Calculated properties

## InAl2P2As (No. 156), under biaxial strain of +4.5% in the (10-10) plane
DFT-PBEsol results
frequency of the lowest Γ-point optical mode (negative values denote imaginary frequencies): 57.59 cm^-1
average lattice thermal conductivity at 300 K: 16.55 W/m·K
κph(300 K) perpendicular to the c axis: 19.86 W/m·K
c-axis lattice thermal conductivity at 300 K: 9.955 W/m·K
orientation-averaged phonon thermal conductivity at 300 K for isotopically pure material: 16.57 W/m·K